Calculated properties

YAgGe (P-62m), -1% [11-20] uniaxial strain / r2SCAN / strain energy per atom 0.909 meV/atom / σ_uniaxial (tensile > 0) -1.352 GPa
FeCoB2 (Pmc2_1), -1.2% (001) biaxial strain / PET-OMat-S (machine-learned potential) / strain energy per atom 3.361 meV/atom / half-trace of the in-plane stress tensor (compression negative) -5.763 GPa
rock-salt cesium iodide, (001)-plane biaxial strain: +3%, cell clamped out of plane / PBE / strain energy per atom 6.349 meV/atom / half-trace of the in-plane stress tensor (compression negative) 0.521 GPa
AuCr2GaO4 (C2/m), +2% (001) biaxial strain / SevenNet-0 (machine-learned potential) (remark: not the ground state) / strain energy per atom 6.792 meV/atom / half-trace of the in-plane stress tensor (compression negative) 4.459 GPa
rutile germanium dioxide (P4_2/mnm), (001)-plane biaxial strain: +1.6%, cell clamped out of plane / PET-OMat-S+D3(BJ) (machine-learned potential) / strain energy per atom 6.191 meV/atom / half-trace of the in-plane stress tensor (compression negative) 6.069 GPa
Ca2NCl (R-3m), -1% uniaxial strain along [0001] / PBE+D3(BJ) / strain energy per atom 0.612 meV/atom / σ_uniaxial (tensile > 0) -1.062 GPa
Cd2AsCl (P3m1), -1% (0001) biaxial strain / PET-OMat-S (machine-learned potential) / strain energy per atom 1.611 meV/atom / half-trace of the in-plane stress tensor (compression negative) -0.841 GPa
BaSnHf2O6 (Pmm2), +1.6% (001) biaxial strain / PBEsol / strain energy per atom 6.252 meV/atom / half-trace of the in-plane stress tensor (compression negative) 4.648 GPa